r2SCAN meta-GGA run on Bi2RuFeO6 (P4/mmm), at 20 GPa finished: DOS within ~0.2 eV of EF = 0.251 states/eV per atom, near-EF spin polarization = -46.01 %, maximum local spin moment = 3.860 μ_B